Relaxed structures from a DFT study of the reaction N2H4* → 2 NH2* on Mo(110) precovered with 1.8 CH2CHCHCH2 per nm²

They can include metastable forms and reference structures, such as a clean host or a free molecule. Learned potentials proposed many of the starting structures, and made any amorphous part.

A slab (C8H12Mo64), relaxed in rev-vdW-DF2 with the first 32 atoms held:
84
Lattice="10.9074 0 0 -3.6358 10.2836 0 0 0 22.5" pbc="T T F"
Mo 0 0 6
Mo 2.727 0 6
Mo 5.454 0 6
Mo 8.181 0 6
Mo -0.909 2.571 6
Mo 1.818 2.571 6
Mo 4.545 2.571 6
Mo 7.272 2.571 6
Mo -1.818 5.142 6
Mo 0.909 5.142 6
Mo 3.636 5.142 6
Mo 6.363 5.142 6
Mo -2.727 7.713 6
Mo 0 7.713 6
Mo 2.727 7.713 6
Mo 5.454 7.713 6
Mo 0.909 1.285 8.226
Mo 3.636 1.285 8.226
Mo 6.363 1.285 8.226
Mo 9.089 1.285 8.226
Mo 0 3.856 8.226
Mo 2.727 3.856 8.226
Mo 5.454 3.856 8.226
Mo 8.181 3.856 8.226
Mo -0.909 6.427 8.226
Mo 1.818 6.427 8.226
Mo 4.545 6.427 8.226
Mo 7.272 6.427 8.226
Mo -1.818 8.998 8.226
Mo 0.909 8.998 8.226
Mo 3.636 8.998 8.226
Mo 6.363 8.998 8.226
Mo 5.471 0.025 10.426
Mo 0.004 0.014 10.458
Mo -0.892 2.581 10.451
Mo 1.824 2.572 10.454
Mo 4.535 2.591 10.46
Mo 7.293 2.567 10.489
Mo 0.914 5.141 10.472
Mo 6.35 5.149 10.471
Mo 9.071 5.129 10.456
Mo 3.599 5.153 10.475
Mo 0.008 7.691 10.463
Mo 2.715 7.72 10.461
Mo 5.442 7.704 10.451
Mo 8.165 7.716 10.478
Mo -0.894 10.276 10.475
Mo 4.583 10.273 10.464
Mo 0.903 1.262 12.592
Mo 3.583 1.3 12.637
Mo 6.354 1.318 12.563
Mo 0.005 3.794 12.566
Mo 2.723 3.845 12.615
Mo 5.445 3.857 12.604
Mo 8.144 3.861 12.614
Mo -0.933 6.397 12.597
Mo 4.55 6.447 12.636
Mo 7.303 6.384 12.628
Mo -1.807 9.007 12.642
Mo 3.626 9.051 12.571
Mo 1.764 6.447 12.749
Mo 0.912 9.025 12.675
Mo 6.376 8.958 12.703
Mo 9.066 1.262 12.751
C 5.996 7.358 14.387
C 5.006 9.663 14.53
C 0.409 6.418 14.594
H 4.975 6.885 14.634
C -0.025 8.919 14.615
H 3.971 9.174 14.595
C 0.549 10.274 14.578
H -0.717 6.32 14.703
H 3.423 0.787 14.791
C 0.892 7.786 14.765
C 8.634 0.811 14.888
H 6.779 6.713 14.858
H -1.104 8.784 14.886
C 6.087 8.757 14.851
H 5.098 0.164 15.165
H 0.858 5.642 15.226
H 7.684 1.183 15.293
H 1.781 7.946 15.386
H 9.48 1.138 15.511
H 6.872 9.058 15.55
